Simulation summary

compound & case & method & remark & bulk energy difference ΔE, parent phase minus monoclinic (P21/c) phase [meV per cation] \\
\hline
a free-standing (110) film of 2 cation layers cut from tetragonal (P42/nmc) HfO2 & indexed on a 3.6 × 3.6 × 5.2 Å cell, in-plane lattice relaxed, with areas as cut, bare & one-shot HSE06 on r²SCAN+rVV10 orbitals and geometries & not checked against measurements & 155.5 \\
a free-standing (101) film of 8 cation layers cut from polar orthorhombic (Pca21) ZrO2 & polar axis c, with 3 × (O replaced by NH) on each face per 37 Å² cell & HSE06 on r²SCAN+rVV10 geometries & not checked against measurements & 62.7 \\
freestanding (001)-oriented tetragonal Hf0.5Zr0.5O2 (P42/nmc) thin film with a thickness of 8 cation layers & indices in the a, b, c = 3.6, 3.6, 5.2 Å setting, Hf/Zr alternating plane by plane, after adsorption of 2 H2O per side per 26 Å² cell & PBEsol on r²SCAN+rVV10 geometries & not checked against measurements & 106.7 \\